Within r²SCAN ΔSCF on r²SCAN+rVV10 geometries, a Cl atom (bonded to 2 Al of the surface) of reacted Si2Cl6 (split into Cl4Si2 (on Al and N) and 2 × Cl (on Al)) on AlN(10-10) (clean surface) (surface coverage 1.08 nm⁻²) (remark: not checked against measurements; other products may be lower) is found to have a Cl 2p3/2 binding energy shift relative to Cl bonded to Si in gas-phase Si2Cl6 of -2.01 eV, an initial-state contribution to the Cl 2p3/2 core-level shift relative to Cl bonded to Si in gas-phase Si2Cl6 of -0.43 eV and a final-state contribution to the Cl 2p3/2 core-level shift relative to Cl bonded to Si in gas-phase Si2Cl6 of -1.58 eV. The recoil ejection of H from the surface of molybdenum (110) (clean starting surface, added hydrogen coverage 7.2 nm⁻²) (T = 0 K, cell area A = 0.84 nm², outward recoil ⊥ surface, outermost H bound to 3 substrate Mo atoms) was studied in DFT-r2SCAN, where its mean hydrogen-molybdenum bond length to the surface before the kick equals 2.00 Å, its Bader partial charge on the recoil hydrogen atom before it is kicked equals -0.43 e and its avg. Bader charge (bonded Mo neighbors, pre-kick) equals 0.21 e. a vacuum-separated ZrO2 (101) slab containing 4 cation planes and constructed from the non-centrosymmetric orthorhombic structure (space group Pca2_1) (polar direction c, 37 Å² surface cell with 1 F⁻ attached to the positive face and 1 O exchanged for F on the negative face) was studied in LDA on r²SCAN+rVV10 geometries (remark: not checked against measurements; the bare film is only metastable), where its energy change relative to the clean slab per surface charge pair added, with HF uptake and H2O release (negative if favourable) equals -3.232 eV. H interstitial defect in the vicinity of the orthorhombic HfO2(100)/a-Al2O3 interface (1.5 Å into the orthorhombic HfO2 from interface 1, bonded to 1 Hf + 1 O at charge +1, bonded to 2 Hf at charge -1) was studied in DFT-HSE06 (remark: one site in one model; a metastable level; the H stays a proton, with its electrons on the stack's own atoms; this method missed its lab check), where its E(+1/0) − Ev, orthorhombic HfO2 equals 5.46 eV, its (+1/0) transition level below the conduction band minimum of orthorhombic HfO2 equals 0.57 eV, its +1/0 trap level above the valence band edge of amorphous Al2O3 equals 5.14 eV, its depth of the (+1/0) defect level below the conduction band edge of amorphous Al2O3 equals 0.30 eV, its E(0/-1) − Ev, orthorhombic HfO2 equals 2.60 eV and its (0/-1) transition level below the conduction band minimum of orthorhombic HfO2 equals 3.43 eV. Within DFT-HSE06, Mg on Ga's site next to Sn on Ga's site in zinc-blende GaAs (F-43m) (in its lowest form at each charge) is found to have a V_rel (q = 0) of 17.8 Å3, a biaxial strain coefficient of the defect formation energy ((001) plane, tensile positive), lowest value over all orientations, charge state 0 of -93 meV/%, a biaxial strain coefficient of the defect formation energy ((001) plane, tensile positive), highest value over all orientations, charge state 0 of -89 meV/%, a strain sensitivity of the defect formation energy under [110] uniaxial tensile stress, signed minimum over orientations (q = 0) of -47 meV/% and a strain derivative of the defect formation energy for uniaxial stress along [110] (tensile strain positive), charge state 0, maximum over defect orientations of -41 meV/%. Within rev-vdW-DF2//r²SCAN+rVV10, the reaction O-H* + GaMe3 → O-GaMe2* + CH4 (first ligand exchange) on monoclinic HfO2(-111) hydroxylated to 2.3 terminal OH/nm² and 2.3 bridging OH/nm² (cell area 1.31 nm²) (remark: not checked against measurements) is found to have a ΔE from infinitely separated reactants to infinitely separated products for the best of the sites tested of -1.99 eV. Within DFT-r2SCAN, (Mg, W)-codoped GaN in the rocksalt structure (12.5% and 4.17% of cation sites, respectively) (stress-free, Ga40Mg6W2N48 SQS supercell, one configuration) (remark: the same calculation in HSE06 missed its lab check) is found to have a calculated bandgap (counting any defect levels) of 1.68 eV. An O atom (bonded to 2 In and 2 Zn at 1.92 to 2.21 Å) in amorphous InZnO_x (In/Zn = 2/1) (no defects, quench #3) was studied in HSE06 on r²SCAN geometries (remark: such values missed their lab check; a learned potential made the glass), where its ¹⁷O C_Q equals -1.68 MHz. 2H-MoSe2:Ru (P63/mmc, [Ru] = 6.7×10²⁰ cm⁻³, 4.17% of Mo sites) (bulk layered crystal, periodic neutral dopants, undoped r2SCAN+rVV10 lattice, site symmetry mm2, no SOC) was studied in r²SCAN on r²SCAN+rVV10 geometries (remark: not checked against measurements; another form is close in energy, and other methods may prefer it), where its shift on doping of the fourth-lowest level into which the conduction band edge splits equals 0.073 eV, its spectral weight of the fourth-lowest level into which the conduction band edge splits equals 8 %, its shift on doping of the fifth-lowest level into which the conduction band edge splits equals 0.251 eV and its spectral weight of the fifth-lowest level into which the conduction band edge splits equals 9 %. The reaction Y-O + NH3 → Y-NH2 + H-O of one molecule with one Y-O bond in Y2O3 in the amorphous state (at one 2.12 Å bond picked for a low transition state, with the attacked Y bonded to 5 O, and the leaving O to 4 Y at angles of 96°, 98° and 160° to the bond, before the molecule comes) was studied in r²SCAN+rVV10 (remark: a learned potential made the glass), where its Bader effective charge of the Y being attacked equals 2.16 e and its Bader charge on the leaving O atom equals -1.45 e. Within DFT-HSE06, Sb-site K (K(Sb)) in orthorhombic antimony triselenide (Wyckoff position 4c, coordinated by 6 Se at an average distance of 2.95 Å) (remark: a further charge may be stable) is found to have an upper limit of the stable charge-state range of 0.00 e and a minimum stable charge q_min of -2 e. the aqueous cleavage of the Si-C bond of SiF3-CH2SiH3 (a cluster model of SiC or SiCO) by OH⁻ with N(CH3)4⁺ (associative mechanism, 3 additional explicit waters, preformed etchant complex at 1 mol/L) was studied in ωB97M-V/SMD//B3LYP-D4 (remark: this method missed its lab check), where its ΔEel(separated reactants → reactant complex) equals -27.5 kJ/mol, its electronic energy of INT (adduct) relative to infinitely separated reactants equals -135.3 kJ/mol, its electronic energy of the second transition state relative to the separated reactants (Si-O forms, Si-C breaks and H transfer) equals 8.4 kJ/mol and its relative electronic energy of the product complex (separated reactants set to zero) equals -219.9 kJ/mol.